Simulation summary

| crystal | symmetry | case | theory | remark | result |
|---|---|---|---|---|---|
| Ti5In | - | thin (010)-oriented layer, ≈12-Å-thick layer | hybrid DFT (HSE06) | - | calculated band gap E_g 0.0 eV |
| Nb2Mo3 | No. 166 | - | DFT (r2SCAN) | - | V/N 17 Å^3/atom |
| Ti2WMoTe8 | No. 187 | neutral vacancy on the titanium sublattice (V_Ti), 48-atom cell, μ_i = μ_i(pure element) | DFT (LDA) | doubtful: it includes the strain energy of another functional's geometry | formation energy E_f 2.9 eV |
| WAlO4 | Cmmm | Lu substituting for W, 12.5% Lu | v2-sregTM | - | D(E) averaged from about 0.4 eV below to about 0.4 eV above E_F 0.059 states/eV per atom |
| (0 0 1) Pb5SSe4 surface | No. 87 | 12.1 Å thick layer | PET-OMat-S (machine-learned potential) | - | E_surf 0.1 J m-2 |
| TiHf5C5N | No. 10 | neutral hydrogen in an interstitial position (H_i), supercell of 24 atoms | r2SCAN+SOC | - | D(E) averaged from about 0.4 eV below to about 0.4 eV above E_F 0.163 states/eV per atom |
| TiIrGe | P-6m2 | - | MACE-MPA-0 (machine-learned potential) | - | modulus of rigidity (Hill average) 67.04 GPa; Young's modulus (Voigt–Reuss–Hill average) 180.9 GPa; elastic stiffness c11 367.0 GPa; elastic stiffness c12 249.2 GPa; elastic stiffness c13 77.08 GPa; elastic stiffness c33 311.8 GPa |
| U2Ni2Sn | No. 127 | - | MS-B86bl | - | D(E) averaged from about 0.4 eV below to about 0.4 eV above E_F 1.803 states/eV per atom; spin polarization near the Fermi level 36.20 %; highest spin magnetic moment among all atomic sites 0.835 Bohr magnetons |
| (11-20) Ti3Ru4Zn surface | No. 166 | 6.4 Å thick layer | hybrid DFT (HSE06) | - | calculated band gap E_g 0.0 eV |
| SmCu2Sn2 | No. 129 | - | DFT (r2SCAN) | - | magnetization M 1.2 Bohr magnetons per atom |
| ZrPd3 | No. 221 | neutral palladium on the zirconium site (Pd_Zr), supercell of 32 atoms | DFT (r2SCAN) | - | mean radial displacement of the defect's first coordination shell (positive outward) 0.008 Å; largest displacement of a host atom 0.008 Å |
| Ti2CF2 MXene | - | neutral fluorine self-interstitial (F_i), 35-atom cell, μ_i = μ_i(pure element) | SG4 | doubtful: it includes the strain energy of another functional's geometry | formation energy E_f -1.9 eV |
| chalcopyrite AgAlS2 | - | sodium replacing aluminum (Na_Al), 1 out of 8 | PET-OMat-S+D3(BJ) (machine-learned potential) | - | substitutional energy 2.9 eV |
| HfPtS3Se | No. 6 | - | r2SCAN+D3(BJ) | - | V/N 21 Å^3/atom |
| InGaPAs | No. 17 | antimony replacing arsenic (Sb_As), 1 out of 8 | DFT (r2SCAN) | - | substitutional energy 0.7 eV |
| Rh2Pd | No. 139 | ruthenium replacing rhodium (Ru_Rh), 1 out of 18 | AM05 | - | D(E) averaged from about 0.4 eV below to about 0.4 eV above E_F 1.591 states/eV per atom |
| La2PbI2 | No. 164 | two-dimensional structure, 3 monolayers | SevenNet-l3i5+D3(BJ) (machine-learned potential) | - | cleavage energy 0.3 J m-2 |
| BeLa3LuS7 | P63 | P substituting for S (site 1 of 3), 1 in 14 | PBEsol+SOC | doubtful | total spin magnetic moment of the cell 0.989 Bohr magnetons |
| VOBr2 | No. 71 | two-dimensional structure, 2 monolayers | rVV10 | - | cleavage energy 0.3 J m-2 |
| Ta5W4Pd | P4/mmm | neutral Ta-on-W antisite (8-fold site), 40-atom cell | r2SCAN+SOC | - | D(E) averaged from about 0.4 eV below to about 0.4 eV above E_F 0.737 states/eV per atom |
| (1 0 0) Ag8Ge surface | No. 139 | 8.6 Å thick layer | DFT-PBEsol | - | E_surf 1.1 J m-2 |
| (1 1 0) BaMg3Ga2 surface | No. 12 | 8.8 Å thick layer | MS1 | doubtful: it includes the strain energy of another functional's geometry | E_surf 0.8 J m-2 |
| Pd2Sn | No. 62 | bismuth replacing tin (Bi_Sn), 1 out of 8 | DFT-PBEsol | - | D(E) averaged from about 0.4 eV below to about 0.4 eV above E_F 0.388 states/eV per atom |
| Ge3SeTe2 | No. 156 | sulfur replacing selenium (S_Se), 1 out of 4 | optB86b-vdW | - | calculated largest E_g near the Fermi energy 0.454 eV; calculated gap between the highest occupied and lowest unoccupied levels 0.454 eV |
| Au4Ag5In | - | thin (100)-oriented layer, slab thickness of about 7 Å, indexed in the ordered cell, Ag atoms nearest the surface replaced with Cu | DFT (r2SCAN) | - | vacuum work function 4.5 eV |
| Ti3VGe4Si4 | No. 5 | neutral silicon on the germanium site (Si_Ge) (next to 3 Ge, 2 Si, 2 Ti and 3 V), 36-atom cell, μ_i = μ_i(pure element) | hybrid DFT (HSE06) | doubtful: it includes the strain energy of another functional's geometry | formation energy E_f -0.3 eV |
| W3MoS2Se6 | No. 187 | - | r2SCAN+rVV10 | - | lattice constant a 3.267 Å; lattice parameter c 25.97 Å |
| In3S4 | No. 141 | - | GAM | - | D(E) averaged from about 0.4 eV below to about 0.4 eV above E_F 0.353 states/eV per atom |
| Rb2LiAsO4 | Cmc21 | F substituting for O (site 3 of 3), 1 in 24 | hybrid DFT (HSE06) | - | substitutional energy 0.2 eV |
| La6NiSn2 | Fm-3m | - | hybrid DFT (HSE06) | doubtful: it includes the strain energy of another functional's geometry | E_form -0.5 eV atom⁻¹ |
| Cs3La3TeS5 | Cm | - | DFT-PBEsol | doubtful | effective mass of electrons 0.58 m₀ |
| Ba6Os2N6O | No. 148 | - | hybrid DFT (HSE06) | - | D(E) averaged from about 0.4 eV below to about 0.4 eV above E_F 0.266 states/eV per atom; spin polarization near the Fermi level 79.74 % |